## Ba2SrZn2 (P-3m1)
DFT-r2SCAN results
ρλ figure of merit for c-axis transport: 16.33 10⁻¹⁶ Ω m²

## BaSr3S4 (P4/mmm)
DFT-HSE06 results
remark: without LO-TO splitting
top zone-centre optical mode: 256 1/cm

## B1 lead sulphide
DFT-PBEsol results
bulk modulus B_0: 59 GPa
expt.: bulk modulus = 62 GPa (cubic, polycrystal, 293 K)

## CaSc2Te3 (P-3m1)
vdW-DF-C09 results
electronic DOS in a window of about ±0.2 eV centered on the Fermi energy: 0.451 states/eV per atom

## Al2SSe2 (Imm2)
DD-RSH-CAM results
calculated band-gap energy: 3.79 eV

## Nb4PdAg (Cmmm)
DFT (LDA) results
V/N: 16.4 Å³/atom

## MgCdCu2O4 (R3m)
DFT-HSE06 results
remark: doubtful: the run may have ended in a false, metastable or unconverged electronic or spin state
calculated band-gap energy: 0.00 eV

## K2AgIrCl6 (P-3m1), -0.5% uniaxial strain along [1-100]
DFT-r2SCAN results
lowest optical phonon frequency at Γ (imaginary shown as negative): -27.47 1/cm

## CaCuAl6 (P4/mmm)
MACE-MPA-0 (machine-learned potential) results
bulk modulus B_0: 70 GPa

## Ti2CoAl8 (P4/mmm), fixed Zr2CoAl8 cell
DFT-r2SCAN results
phonon-limited basal-plane resistivity at room temperature: 18.99 μΩ-cm
e-ph resistivity at room temperature (I ∥ c): 50.98 μΩ-cm
EPC constant λ: 0.358
conduction-electron mean free path at room temperature: 8.171 nm

## V2Ag2C (R-3m)
DFT-PBEsol results
elastic stiffness constant C33: 239.5 GPa
elastic stiffness constant C44: 45.22 GPa
Drude plasma energy ħω_p averaged over directions: 3.857 eV
free-carrier plasma energy in the ab plane: 4.126 eV
ħω_p,c: 3.252 eV
directionally averaged resistivity–mean free path product: 11.74 10⁻¹⁶ Ω m²

## TeSe (C2)
DFT (LDA) results
ΔE_mix vs. P3121 Te and P3121 Se: -8.798 meV atom⁻¹

## Hf2N (dihafnium nitride) (Pnnm)
WC results
remark: doubtful: it includes the strain energy of another functional's geometry
total-energy difference E − E_P-3m1: -12.72 meV atom⁻¹

## CaWSe2O2 (I41)
DFT-PBEsol results
remark: doubtful
m_e*: 1.00 m_e

## CdSb2 (I4122)
SG4 results
electronic DOS in a window of about ±0.2 eV centered on the Fermi energy: 0.124 states/eV per atom
Hill shear modulus: 12.54 GPa
Hill-averaged Young's modulus: 33.77 GPa
elastic stiffness constant C11: 37.93 GPa
elastic stiffness constant C12: 32.93 GPa
elastic stiffness constant C13: 33.31 GPa

## chalcopyrite copper gallium selenide
DFT (LDA) results
calculated band-gap energy: 0.00 eV
expt.: band gap = 1.6 eV

## MgCu2SiS4 (I-42m)
DFT-r2SCAN results
calculated band-gap energy: 2.12 eV
expt.: MgCu2SiS4 (orthorhombic, Pmn21): band gap = 3.2 eV

## Mn2Nb5 (R-3m)
DFT-r2SCAN results
V/N: 15.8 Å³/atom

## t-zirconium oxide, strained +4.5% in shear between [100] and [001]
DFT-HSE06 results
calculated band-gap energy: 5.73 eV
expt.: unstrained ZrO2 (tetragonal, P42/nmc): band gap = 5.8 eV

## In4NP3 (R3m), (0001) plane strained biaxially by +2%
GFN1-xTB (tight binding) results
E_strain: 6.801 meV atom⁻¹
mean biaxial stress (tension positive): 2.233 GPa

## KAgSbCl6 (C2)
WC results
remark: doubtful: it includes the strain energy of another functional's geometry
ΔH_f: -0.97 eV atom⁻¹

## Cu2CdSiSe4 (I-42m)
DFT-PBEsol results
remark: without LO-TO splitting
top zone-centre optical mode: 401 1/cm

## ordered La3N2Se0.5S0.5 (C2/m)
DFT-r2SCAN results
ΔH_f: -1.82 eV atom⁻¹

## MgYCu2 (Fm-3m)
DFT-PBEsol results
a: 6.560 Å
volumetric mass density: 5.654 g/cc
average nearest-neighbour interatomic distance: 2.841 Å